DFT results

When Si2ZrGeO8 (I-42m, tetragonal) is calculated with r2SCAN, the electron effective mass is 0.38 m₀.